Computed values

Sn₃Sc₂Ca₃ (P6₃/mcm) was studied in DFT-r2SCAN, where its atomic volume equals 28.1 A^3/atom.
Within DFT-r2SCAN, CaLuScZrS6 (C2) is found to have a modulus of rigidity (G) of 32 GPa and an elastic modulus (E) of 77 GPa.
Al₄₇Mo₇Ti₁₀ (Pmmm) was studied in DFT-r2SCAN, where its computed band gap Eg equals 0.00 eV.
Within DFT-r2SCAN, the (001) surface of La2Ce4O11 (C2/m) (on: anion) is found to have an energy of adsorption Ead of H bound to an anion of -0.51 eV.
Within DFT-HSE06, Mn₄(OH)₉F₇·H₂O (P1) is found to have a computed minimum direct band gap of 2.82 eV.
Within DFT-r2SCAN, Hf₂ScLaN₄ (R3̄m) is found to have a D_calc of 9.62 g/cm^3, a formation energy ΔEcp relative to the most competing phases of -1 meV per atom, a cohesive energy of 6.93 eV per atom and a DOS at EF of 0.27 per eV per atom.
Within DFT-r2SCAN, the (112) face of RuTcV₆ (I4/mmm) is found to have a surface energy γ of 3.26 J/m².
The (001) surface of Zr2RuPd2Pb2 (I4/mmm) was studied in DFT-r2SCAN, where its surface energy γ equals 0.24 J/m².
Within DFT-r2SCAN, La₃Li₃Sb₄ (I4̄3d) is found to have a formation energy of -1.04 eV per atom.
The (101̄3) face of BiRh₃Mn₂ (P3̄m1) was studied in DFT-r2SCAN, where its E_vac − EF equals 4.22 eV.
ScMoO2 (C2/c) was studied in r2SCAN+U, where its energy to create one oxygen vacancy on a crystal facet equals 5.96 eV.
The (10-1) surface of La5Al3Ti3O18 (P-1) was studied in DFT-r2SCAN (remark: may be polar), where its surface energy γ equals 1.50 J/m².